Na2Si2O5 in Ccc2 was studied in r2SCAN meta-GGA, where its theoretical density equals 2.46 g/cm3, its E_compound − E_competing phases equals 17 meV atom⁻¹ and its cohesion energy equals 5.57 eV/atom. Measurements on Na2Si2O5 (monoclinic, P21/c) find a density of 2.6 g/cm³.
Ba2MnFeO6 in R-3m was studied in r2SCAN+U, where its theoretical density equals 6.16 g/cm3 and its E_compound − E_competing phases equals 0 meV atom⁻¹.
Within r2SCAN meta-GGA, β-BaCu2S2 is found to have a theoretical density of 5.71 g/cm3, an E_compound − E_competing phases of 12 meV atom⁻¹ and a cohesion energy of 4.26 eV/atom.
Within r2SCAN meta-GGA, Y3HgN in Pm-3m is found to have a theoretical density of 7.28 g/cm3, a cohesion energy of 4.61 eV/atom and a total density of states (TDOS) at E_F of 0.25 per eV per atom.
Within r2SCAN meta-GGA, Lu2Au2Cd in P4/mbm (non-spin-polarized) is found to have a theoretical density of 12.88 g/cm3, a cohesion energy of 4.10 eV/atom and a total density of states (TDOS) at E_F of 0.70 per eV per atom.
Ba2SrWO6 in R-3 was studied in r2SCAN meta-GGA, where its theoretical density equals 6.73 g/cm3 and its cohesion energy equals 6.08 eV/atom.
α-BaCu2Se2 (non-spin-polarized) was studied in r2SCAN meta-GGA, where its theoretical density equals 6.47 g/cm3 and its cohesion energy equals 4.03 eV/atom.
RbGd2F7 in C2/c was studied in DFT (PBE), where its theoretical density equals 5.24 g/cm3, its E_compound − E_competing phases equals 26 meV atom⁻¹ and its cohesion energy equals 5.42 eV/atom.